With rev-vdW-DF2//r²SCAN+rVV10, we obtain for the reaction hexyne → C6H9* + H* (by C-H scission; hexyne = 3-hexyne) on clean (001) surface of C54-type TiSi2 (surface cell area 1.57 nm²) (remark: r2SCAN+rVV10 missed its lab check on barriers; the slab has a lower form) an apparent activation energy relative to the separated reactants of -2.19 eV. With PBEsol (partly with r²SCAN force constants) + T-matrix and Boltzmann transport, we obtain for Hf on Ga's site in zinc-blende GaP (F-43m) (charge +1, no free-carrier scattering, 1e20 defects/cm³) (remark: the same calculation in r2SCAN missed its lab check on dopants that give free carriers; the defect's scattering is probably a little low; from a small supercell, whose images affect the defect strongly) a lattice thermal conductivity at 300 K with defect scattering from force-constant changes only of 39.3 W m⁻¹ K⁻¹. Calculations on the gas-phase ion-pair formation e⁻ + MoO2(Me-amd) → MoO2⁻ + Me-amd⁺ (rearranged) + e⁻ (Me-amd: N,N'-dimethylacetamidinato) with r²SCAN-D4//ωB97X-D3(BJ) (remark: not checked against measurements) yield a thermochemical threshold at 0 K of 11.18 eV. With DFT (r2SCAN), we obtain for a Ti atom occupying a Hf lattice site in monoclinic hafnium oxide (P2_1/c, #14) (most stable geometry for each charge state) (remark: not checked against measurements) an Ω_rel at q = 0 of -4.8 Å^3, a slope of the defect formation energy versus biaxial strain in the (001) plane (tensile positive) for charge state 0 of 103 meV/% and a slope of defect formation energy vs. axial tensile strain, uniaxial stress in the [100] direction, q = 0 of 29 meV/%. With DFT (r2SCAN), we obtain for an Er atom occupying an In lattice site in ZnInGaO4 (indium gallium zinc oxide) (R3m, #160) a distance between Er and its nearest neighbor O in the 0 charge state of 2.23 Å and an erbium displacement from the lattice site in the 0 charge state of 0.18 Å. Calculations on an O monovacancy in cubic yttrium oxide (Ia-3, #206) (spin-polarized, total moment 1 μB at charge state +1 and 0 μB at charge state 0) with DD-r²SCAN (remark: such barriers missed their lab check, and real ones can be far lower) yield a classical barrier for electron capture at charge state +1 (configuration-coordinate diagram) of 0.42 eV and a Marcus barrier for electron capture in charge state +1 of 0.36 eV. With transition-state theory on optB88-vdW//r²SCAN+rVV10, we obtain for the reaction O-H* + MoO2Cl2 → O-MoO2Cl* + HCl at a full inhibitor layer of pyridine (bound by pyridine → pyridine*; 2.1 per nm²) on amorphous SiO2 with 4.1 OH per nm² (1.45 nm² cell, gas at 10 Pa) (remark: not checked against measurements; one patch of a glass that a learned potential made; the slab has a lower form; with estimated vibrations) a kB T² d ln k/dT for the reaction from the adsorbed state at 400 °C of 0.93 eV, a log10 k_fwd (k_fwd in s⁻¹, adsorbed reactant) at 400 °C of 6.2, a log10(k_rev/s⁻¹) at 400 °C of 12.4 and a log10 of the reaction probability at 400 °C of -3.4. Calculations on a surface O atom (bonded to H and 3 Mg, and to Hf of the adsorbate; 0.2 Å above the adsorbate-free surface's top heavy atom; one of 2 alike) beside the adsorbed product of the step O-H* + HfCl4 → O-HfCl3* + HCl on hydroxylated MgO(111) (13.1 bridging OH/nm²) (adsorption density 1.09 nm⁻²) with HSE06 ΔSCF on r²SCAN+rVV10 geometries (remark: its lab check passed, but had no case like this; the product may have lower forms) yield a BE(O 1s) relative to E_vac of the surface prior to adsorption (single-line experimental calibration) of 534.57 eV and an O 1s binding energy shift relative to the substrate peak of 2.48 eV.